Computed values

According to ωB97X-D3(BJ), gaseous Ta(NMe2)5⁺ (doublet, cation of: pentakis(dimethylamido)tantalum (PDMAT)) has a Hirshfeld atomic charge of Ta of 0.74 e, a minimum q$_{Hirshfeld}$ among the NMe₂ ligands of -0.02 e, a highest Hirshfeld charge on an NMe2 ligand of 0.26 e, a Hirshfeld spin population on the Ta atom of -0.03, a lowest Hirshfeld group spin population among the N(CH3)2 ligands of 0.00 and a maximum Hirshfeld spin population (α − β) of one N(CH₃)₂ fragment of 0.88. At the r2SCAN on r2SCAN+rVV10 geometries level, an N atom (bonded to 3 Rh of the surface) of reacted NF3 (split into N (on Rh) and 3 × F (on Rh)) on pristine Rh(111) (adsorption density 1.01 nm⁻²) (remark: other products may be lower) shows an initial-state Bader charge of N (no core hole) of -0.65 e, a final-state Bader charge of N, including the core-hole charge of -0.77 e and an increase in the adsorbate's Bader electron population with the core hole (an overestimate of the charge transfer) of 1.13.